First-principles data

With DFT-LDA, we obtain for wurtzite GaN alloyed with Mg and Si at 16.7% and 16.7% of the cation sites, respectively ((0001) epitaxial film, biaxial strain of 0%, alloy modelled by one Ga32Mg8Si8N48 SQS, spatially uniform P reversal passing through hexagonal BN-like layers) (remark: the same calculation in r2SCAN+rVV10 missed its lab check; real films switch at far lower fields) a forward-switching intrinsic Ec, from the steepest gradient of the energy–polarization path of 42.2 MV/cm and a backward intrinsic coercive field (maximum-slope estimate from the switching path) of 42.6 MV/cm.
With rev-vdW-DF2, we obtain for the band of the C-C stretch of CH bonded to two C and Hf (mixed with the bend of CH bonded to two C and Hf; C-C stretch of CH3 bonded to C; the 3rd highest in wavenumber of 3 such; one mode per cell) at the reacting site after the step Si-H* + Hf(MeCp)2Me(OMe) → Si-Hf(MeCp)2(OMe)* + CH4 on (2×1)-reconstructed Si(100) surface with each dimer atom capped by a single H (lateral cell size 1.2 nm²) (remark: the product may have lower forms) a mean bond distance of the stretching bonds of 1.422 angstrom.
With r2SCAN meta-GGA, we obtain for R3m-phase InGaZnO4 doped on the Zn site at Ta/(Ta + Zn) = 11.1 at.% (1.4×10²¹ Ta atoms/cm³) (Ga and Zn on separate crystal planes, periodically arranged neutral dopants, cell fixed to the undoped r2SCAN one, site point group m, spin-orbit interaction omitted) (remark: the same calculation in HSE06 missed its lab check; another form is close in energy, and other methods may prefer it) a calculated doped-minus-undoped band gap difference using the host-like band edges of 0.118 eV.
Calculations on polar orthorhombic (Pca21) HfO2 with Ba on 3.12% of the cation sites and Mo on 3.12% of the cation sites (zero stress, single Hf30BaMoO64 SQS, single domain, axis 1 ∥ long axis, axis 3 ∥ P (fluorite reference)) with HSE06 hybrid DFT (remark: not checked against measurements; uncertain, as one strain is very soft) yield a d31 of -44.2 pm/V, a d32 of -0.7 pm/V, a d15 of -17.0 pm/V and a d24 of 3.5 pm/V.
Calculations on a Ge dangling bond backed by two Si and one Ge near the interface of SiO2 on relaxed Si0.5Ge0.5(001) (0.5 Å into the Si0.5Ge0.5 from interface 2, total charge 0, reaction: Ge• + HF → Ge-F + H) with r2SCAN + harmonic transition-state theory (remark: one path at one site in one model; the released atom ends up bonded, not free; only H's modes are counted; no tunnelling; not checked against measurements) yield a deuterium kinetic isotope effect (kH/kD) on the forward rate constant at 125 °C of 4.6, a deuterium kinetic isotope effect (kH/kD) on the forward rate constant at 400 °C of 2.5, a deuterium kinetic isotope effect (kH/kD) for the backward reaction at 125 °C of 2.5 and a deuterium kinetic isotope effect (kH/kD) for the backward reaction at 400 °C of 1.9.
With HSE06 hybrid DFT, we obtain for a defect pair of a Be atom occupying an Al lattice site and a Be atom occupying an Al lattice site (BeAl–BeAl) in zinc-blende AlAs (F-43m, no. 216) (charge-state-specific ground-state geometry) (remark: not checked against measurements) a (0/−1) thermodynamic transition level above the valence band edge of 0.33 eV, a ∂(ε(0/-1) − E_VBM)/∂P of -48 meV/GPa and a pressure coefficient of the depth of the (0/-1) charge transition level below the conduction band edge of 27 meV/GPa.
With r2SCAN on HSE06 geometries, we obtain for a defect pair of a N atom occupying a P lattice site and H in an interstitial position (N_P–H_i) in zinc-blende InP (F-43m, no. 216) (charge 0, spin 1/2, about C3v symmetry, nucleus: P with 4 In at 2.56 to 2.57 Å, 8.77 Å from the atom with the most spin, mean of 6 alike) an atomic spin population (Voronoi partitioning) of 0.002 electrons.
With r2SCAN meta-GGA, we obtain for C on O's site next to La on Zr's site in HfZrO4 (Pc) (an ordered alloy, in its lowest form at each charge) (remark: not checked against measurements) a lowest principal value of the force dipole tensor at defect charge q = +1, Fermi level at the top of the valence band (positive when it dilates the crystal) of 10.5 eV, a P2 (principal elastic dipole components ordered P1 ≤ P2 ≤ P3, positive = expansive), q = +1, EF = E_VBM of 17.4 eV and a most positive principal value of the elastic dipole tensor for charge state +1, Fermi level pinned at the VBM (positive for an expansive defect) of 34.7 eV.
With HISS + transition-state theory with r2SCAN prefactors, we obtain for H_i in a-In-Sn-Zn-O (In:Sn:Zn = 3:1:2) (sample mean) (remark: a learned potential made the glass; the activation energy is too high, to judge by measurements on In-Ga-Zn oxides) an activation energy of diffusion for the defect in the +1 charge state, 100–400 °C of 1.16 eV.
With PBEsol on rescaled r2SCAN geometries, we obtain for a free-standing 0.63 nm diameter [001] nanowire of Pt2Si (I4/mmm) (12 atoms per repeat, as Pt8Si4) (remark: this method missed its lab check on elements' work functions) a work function Φ of 5.08 eV.
With ωB97M-V/SMD//B3LYP-D4, we obtain for acid-promoted Si-C bond cleavage of SiF3-CH2F by H3O⁺ in aqueous solution, a cluster model for as-deposited and plasma-treated low-k dielectrics (associative pathway, 3 additional explicit waters, etchant concentration 1 mol/L) (remark: this method missed its lab check; probably too high, as the hydronium must stay beside the bond) a gas-phase electronic term ΔE‡_gas of the Gibbs energy of activation at 25 °C of 174.9 kJ mol⁻¹, a contribution of implicit solvation to the free energy of activation at 25 °C of -71.8 kJ mol⁻¹, a contribution of the zero-point energy change to the free energy of activation at 25 °C of 5.3 kJ mol⁻¹, a ΔH_therm contribution to ΔG‡(25 °C) of -7.2 kJ mol⁻¹ and an entropy term (-TΔS) of the free energy barrier at 25 °C of 68.7 kJ mol⁻¹.
With rev-vdW-DF2//r2SCAN+rVV10, we obtain for Hf(NEtMe)4 adsorbed on Ge(100)-(2×1), with one OH and one H on each dimer, and every OH on the same side of the row (coverage 0.39 per nm², reacted: HfC12H33N4 (with H from the surface, on O)) (remark: not checked against measurements; other products may be lower) a reactive adsorption energy from the gas (negative if exothermic) of -2.21 eV.
With HSE06 ΔSCF, we obtain for an O atom (bonded to 3 Ga at 1.91 to 1.95 Å; 0.3 Å from the defect's centre; 1.4 Å into the GaN from the interface at the Ga face (0001) of GaN) at an N vacancy (charge -1; 1.3 Å into the GaN from the interface at the Ga face (0001) of GaN) in a stack of SiO2 on polar-face GaN (remark: atoms' shifts narrowly missed their lab check; one small model of the interface; atoms move off their sites; includes this model's interface dipole) an O 1s binding energy shift relative to the average inside the defect-free amorphous SiO2 of -1.09 eV.
Calculations on the first transition state in the aqueous cleavage of the Si-O bond of SiF2-O in the ring SiF2O(SiH2O) (a cluster model of strained SiO2) by HF with H3O⁺ (3 further explicit waters, etchant at 1 mol/L, its parts already together, associative path; at this point: Si-F forms and H transfer) with B3LYP-D4/C-PCM yield a d(Si–O) for the bond to the leaving group of 1.654 angstrom, an absolute value of the imaginary frequency of 113 cm^-1, a silicon–fluorine separation along the forming bond of 2.425 angstrom and a ∠(forming bond, bond to LG) of 79 °.
Calculations on an ordered monolayer of the phosphonic acid C11H26NO3P (R-PO(OH)2 → RPO3H* + H*, R = 11-aminoundecyl, H* on a surface anion) on unmodified AlN (10-10) surface with optB88-vdW on rev-vdW-DF2 geometries (remark: not checked against measurements; a small difference, which magnifies errors; at one density or more, protons moved, so the layer isn't quite the equation's product) yield an incremental reaction energy per added molecule (2.59 → 3.24 nm⁻², negative if exothermic) of -8.2 eV.
With HISS, we obtain for Ti on Si's site next to a vacancy of N in β-Si3N4 (P63/m) (on the N site with 3 Si neighbours at a mean 1.73 Å, net spin 0 μB at charge +3 and 1 μB at charge +2, in a metastable form at charge +3) (remark: one charge is never the lowest (negative U); such barriers missed their lab check, and real ones can be far lower) a hole capture barrier Eb (classical, CCD, initial charge state q = +2) of 0.08 eV and a Marcus barrier height for hole trapping at the defect with charge +2 of 0.03 eV.
Calculations on a bilayer of PtSSe (Se-Pt-S from the bottom) on H-MoTe2 midway between AbA BcA and AbA CaB stacking (sites labeled bottom to top, uppercase for anions and lowercase for cations, strained to the same lattice parameter) with DFT-LDA (remark: not checked against measurements) yield a ΔE relative to AbA BcA stacking of 29.04 meV per unit cell, a distance from the top atomic plane of the lower layer to the bottom atomic plane of the upper layer of 3.245 angstrom and an out-of-plane potential difference (top minus bottom, in vacuum) of -833.3 mV.
With PBEsol + Landauer transport, we obtain for (011)-twinned MnP-type NiSi with Ni replaced by Mo at the twin boundary (number of solute atoms per unit GB area = 1.51 nm⁻²) (remark: the same calculation in r2SCAN missed its lab check on pure metals' clean boundaries; may not be converged) an excess specific resistance relative to the clean boundary of 0.13 fΩ m², a resistance–area product (RA) of 1.91 fΩ m², an average reflection probability R of 52.2 % and a G/A (Landauer) of 0.2727 ×10¹⁵ S/m².
With harmonic transition-state theory on RPBE//rev-vdW-DF2, we obtain for CH3C(CH3)CH3(ads) → CH3C(CH2)CH3(ads) + H(ads) on WSi2(112) (tetragonal, Si termination, N precoverage 7.2 nm⁻²) (simulation cell of 1.24 nm² in the surface plane) (remark: the surface itself rearranges) a log10 of the forward rate coefficient in s⁻¹ at 200 °C of -4.3, a log10 of the forward rate coefficient in s⁻¹ at 300 °C of -1.3, a log10 of the forward rate coefficient in s⁻¹ at 400 °C of 0.9 and a log10 of the backward rate constant in site⁻¹ s⁻¹ at 300 °C and unit coverages of 2.9.
With r2SCAN meta-GGA, we obtain for an In atom (bonded to 6 O; 2.77 Å from the defect) at interstitial H (charge +1; as a hydroxyl; nearest metals Ga at 2.4 Å, Ga at 2.5 Å, Ga at 2.6 Å, In at 2.8 Å and Ga at 2.8 Å) in a-InGaO (In:Ga = 1:5) (remark: not checked against measurements; a learned potential made the glass; without the cell's charged background, about 0.2 eV higher per unit of positive charge; with the core hole its sign may differ) an initial-state ΔBE(In 1s) vs. the In mean in the defect-free film of -0.03 eV and an initial-state In 1s core-level binding energy shift relative to the same atom in the defect-free structure of 0.17 eV.
With r2SCAN+rVV10, we obtain for a single layer of NbOI2-type NbOI2 (with +1% biaxial strain applied, after relaxing an initially polar structure) (remark: not checked against measurements) a valence band maximum relative to the vacuum above (at X) of -5.525 eV and a CBM energy at the Y point referenced to the top-surface vacuum level of -4.331 eV.
With HSE06-D3(BJ)//r2SCAN+rVV10, we obtain for the etch step (*Ge)(*Si)SiH2 → the surface without it + SiH2(g) (SiH2 leaving; once the site has reacted with 1 H2) on dimerized Si0.5Ge0.5(100)-(2×1) with all dimer atoms singly capped by hydrogen (at the Si that starts bonded to H at 1.49, H at 1.49, Si at 2.35 and Ge at 2.39 Å, whose 2.39 Å bond breaks, whose 2.35 Å bond breaks, 1.22 nm² cell) (remark: r2SCAN+rVV10 missed its lab check on desorption; one random arrangement of the alloy) a rxn energy (to sep. products) of 4.92 eV.
With LAK on r2SCAN geometries, we obtain for an O atom (bonded to 3 Ga; 3.40 Å from the defect) at an O vacancy (charge 0; the missing O was bonded to 2 Ga; nearest metals Ga at 1.4 Å, Ga at 1.6 Å, Ga at 2.7 Å, Ga at 3.6 Å and Ga at 3.6 Å) in Ga2O3 (amorphous) (remark: such values missed their lab check; a learned potential made the glass) a nuclear quadrupole coupling constant C_Q of ¹⁷O of 5.18 MHz.
Calculations on [Te(HO2)(OH)3]⁰(aq) (seesaw, singlet, ligand bound by 1 O, protonated at O; ligand, in any protonation state: peroxide) with ωB97M-V/SMD//B3LYP-D4 with no outer waters yield a Wiberg bond order of the Te–O bond to the ligand of 0.49, a minimum Te–OH Wiberg bond order of 0.62 and a maximum tellurium–hydroxide bond order (Wiberg) of 0.73.
With r2SCAN meta-GGA, we obtain for Y diffusing by the vacancy mechanism in PtAl2 (Fm-3m, no. 225) (on the Al sublattice, in a pair with one Al vacancy) (remark: this method missed its lab check; may not be converged with the cell's size) an Ea for diffusion at constant cv of 0.40 eV.
Calculations on the gas-phase ligand exchange SnCl2 + SiF4 → SnClF + SiClF3 with PW6B95-D3(BJ)//ωB97X-D3(BJ) (remark: not checked against measurements) yield a reaction enthalpy ΔHr (298 K) of 77.7 kJ mol⁻¹.
With r2SCAN meta-GGA, we obtain for an In atom (bonded to 5 O; 2.48 Å from the defect) at interstitial H (charge -1; as a hydroxyl; nearest metals In at 2.5 Å, Zn at 2.7 Å, Zn at 2.7 Å, In at 3.6 Å and Ga at 3.6 Å) in amorphous InGaZnO4 of low density (4.75 g/cm³) (remark: such values missed their lab check, which had only other elements; a learned potential made the glass; metals trap two of the electrons, and in HSE06 such forms are almost never as stable as charge +1) a C_Q(¹¹⁵In) of 166 MHz and an EFG asymmetry parameter η of 0.23.
With r2SCAN meta-GGA, we obtain for a Co atom occupying a Ni lattice site (CoNi) in Ni2Al3 (P-3m1, no. 164) (chemical-potential range limited by precipitation of the pure elements or by vacancies forming spontaneously, without other compounds as competing phases) (remark: not checked against measurements) a solution energy of Co under Ni-rich conditions, relative to bulk Co of 0.58 eV and a solution energy of Co under Al-rich conditions, relative to bulk Co of -1.02 eV.
With r2SCAN meta-GGA, we obtain for an isolated [100] nanowire with a diameter of 1.03 nm, made of ZrN (Fm-3m, no. 225) (Zr16N16 per period, 32 atoms in total) (remark: not checked against measurements) an energy ΔE above the bulk crystalline phase (T = 0 K) of 0.560 eV per atom and an energy relative to bulk, normalised to the nominal surface area (T = 0 K) of 1.93 J/m^2.
With PBEsol on rescaled r2SCAN geometries, we obtain for the Mn_Cu + O_i defect complex in Cu (Fm-3m, no. 225) (cell with 108 lattice sites, defect–defect distance 3.05 Å, 3 bridging host atoms, O 6-fold coordinated to Cu) (remark: not checked against measurements) an Eb (positive if bound) of -0.026 eV.
Calculations on the etch step (*C)2(*CF)CF + HF(g) → (*C)(*CF)CF2 + *CH (HF breaking the C-C back bond) on diamond(100)-(2×1), with one F on each dimer atom (periodic slab with a lateral area of 1.01 nm²) with transition-state theory on rev-vdW-DF2//r2SCAN+rVV10 (remark: r2SCAN+rVV10 missed its lab check on barriers) yield a log base 10 of the number of barrier crossings per second per open site from the gas at 25 °C and 1 Torr of -110.0, a log base 10 of the number of barrier crossings per second per open site from the gas at 250 °C and 1 Torr of -61.8 and a log base 10 of the number of barrier crossings per second per open site from the gas at 600 °C and 1 Torr of -36.0.
Calculations on gaseous W(CH3O)2Cl3 with ωB97X-D3(BJ) yield a total dipole moment of 3.95 D.